Simulation summary

r2SCAN meta-GGA predicts that Ga on Si's site in beta-Si3N4 [P63/m] (neutral, 1 unpaired electron) (remark: sensitive to a small gap between the defect's levels) has a stretching force constant between gallium and each of its 3 nearest nitrogen atoms of 13.7 eV/Å² and a bond-stretching force constant k between Ga and its 4th closest N atom of 9.9 eV/Å².